r2SCAN with half a core hole gives an O atom (neighbours Ga at 1.83 Å (which has 4 O), Ga at 1.90 Å (5 O), Zn at 1.97 Å (4 O)) in a-InGaZnO4 at a low density of 5.53 g/cm³ (quenched, defect-free, sample ID 4, 1 eV broadening applied, energy calibrant: measured ZnO peak) (remark: such values missed their lab check; a learned potential made the glass) an O K-edge absorption threshold (taken at a cross-section of 0.25 Mb) of 532.99 eV, an E_centroid (O K-edge XAS, 528–548 eV) of 539.13 eV, an energy of the 1st of 3 peaks in the oxygen K-edge X-ray absorption spectrum of 535.6 eV, an O K-edge XAS peak position (peak 2 of 3) of 538.1 eV and an energy of the 3rd of 3 absorption maxima at the oxygen K edge of 541.4 eV.